UCuCsTe3 (Cmcm, orthorhombic) was studied in r2SCAN+rVV10, where its net moment equals 0.0 μB/atom.
Within r2SCAN+U, Mn3OF8 (Cc, monoclinic) is found to have a net moment of 0.9 μB/atom.
Within DFT (r2SCAN), FeZr3Sc3Sb2 (P-62m, hexagonal) is found to have a net moment of 0.3 μB/atom.
Within r2SCAN+rVV10, C17H13ClCuN2O6 (P-1, triclinic) is found to have a net moment of 0.0 μB/atom.
Within DFT (r2SCAN), Ga4Co2Sc3 (C2/m, monoclinic) is found to have a net moment of 0.0 μB/atom.
AgNiS2O8 (C2/m, monoclinic) was studied in r2SCAN+U, where its net moment equals 0.0 μB/atom.
Within r2SCAN+rVV10, ReCu2Cl6 (R-3, rhombohedral) is found to have a net moment of 0.0 μB/atom.
Within DFT (r2SCAN), GaFeV (I4mm, tetragonal) is found to have a net moment of 0.2 μB/atom.
FeAs3O9 (Cc, monoclinic) was studied in r2SCAN+U, where its net moment equals 0.0 μB/atom.
Within r2SCAN+U, Np2Cs3Cl9 (R-3c, rhombohedral) is found to have a net moment of 0.0 μB/atom.
Within DFT (r2SCAN), Ga4YLa2 (Immm, orthorhombic) is found to have a net moment of 0.1 μB/atom.
Within DFT (r2SCAN), NpGdRa2O6 (Fm-3m, cubic) is found to have a net moment of 0.0 μB/atom.